With DD-PBE0 on HSE06 geometries, we obtain for an Au dopant on a Ga site (Au$_\text{Ga}$) in wurtzite GaN (charge +1, spin 3/2, about C3v symmetry, nucleus: Ga with 4 N at 1.94 to 1.95 Å, 5.52 Å from the atom with the most spin, mean of 3 alike) a ⁶⁹Ga quadrupole coupling constant of 2.03 MHz and a site spin magnetisation (Voronoi-cell integration) of -0.001 electrons.